compound  space group  system  theory  remark  limiting carrier injection barrier from rutile TiO2 (HSE06) [eV]  hole barrier Φ_h from rutile TiO2 at the HSE06 level [eV]  CBO with respect to rutile TiO2 (HSE06, lowest-energy surface) [eV]
hexagonal BaTiO3  P6_3/mmc, no. 194  (10-13) surface  band alignment (HSE06, as a correction to r²SCAN+rVV10)  the crystal distorts in a learned potential  -1.65  -1.65  1.59